DFT results

With B3LYP-D4/C-PCM, we obtain for the second intermediate along the aqueous Br2 oxidation pathway of the Cd-Te bond in Cd(OH)(H2O)2-TeH, a model cluster for CdTe (3 further explicit waters, etchant at 1 mol/L, multistep oxidation; at this point: with the bond whole and no new group other than water on the metal after the oxidant has split) a Cd–Te(leaving group) distance of 3.062 angstrom.
Calculations on the second transition state in the aqueous oxidation of the Cd-Te bond of Cd(OH)(H2O)2-TeH (a cluster model of CdTe) by H2O2 (3 further explicit waters, etchant at 1 mol/L, multistep oxidation; at this point: H transfer) with B3LYP-D4/C-PCM yield a Cd–Te(leaving group) distance of 2.818 angstrom and an absolute value of the imaginary frequency of 709 1/cm.